Computed values

[MS2] Mn₂IrFe in Fm-3m, No. 225, +0.5% [001] uniaxial strain: density of electronic states g(E) within roughly 0.2 eV on either side of the Fermi level = 0.597 states/eV per atom, mean Fermi velocity ⟨vF⟩ = 3.872 10⁵ m/s, near-EF spin polarization = 83.77 %, maximum local spin moment = 3.245 μ_B
[DFT-r2SCAN] Ga₃Ta₂ in P4/m, No. 83: average volume per atom = 16 Å3/atom
[GW (G0W0@LDA)] CsCl-type KI, +2.4% (110) biaxial strain: theoretical E_gap = 5.1 eV; vs experiment: unstrained KI (B1 (NaCl-type), Fm-3m): band gap 6.2 eV
[PET-OMAD-S (machine-learned potential)] Zr₂TiPb₃O₉ in Cmmm, No. 65, pressurized to 6 GPa: average volume per atom = 13 Å3/atom